DFT results

r2SCAN meta-GGA run on HfMoSi (P-62m) finished: K_0 = 191 GPa
DFT (PBE) run on Nb2ReRu (Fm-3m) finished: K_0 = 250 GPa